We ran PBE+D3(BJ) on VBiS4 (P-6m2, no. 187) and found that its net spin moment is 0.14 μB/atom. When MnIr3N (Pm-3m, no. 221) (in the unit cell of Ir3CdN) is calculated with PBE, the net spin moment is 0.97 μB/atom.